DFT results

r2SCAN run on Na2SbF6 (P42/mnm) finished: energy above the ground-state hull = 104 meV/atom, cohesive energy = 3.78 eV atom⁻¹, ρ_calc = 3.51 g/cc, formation enthalpy with spin-orbit coupling = -2.665 eV atom⁻¹
r2SCAN run on MnPtAu2 (P4/mmm, no. 123) finished: avg. Bader charge (Mn) = 1.10 e, avg. Bader charge (Pt) = -0.48 e, avg. Bader charge (Au) = -0.31 e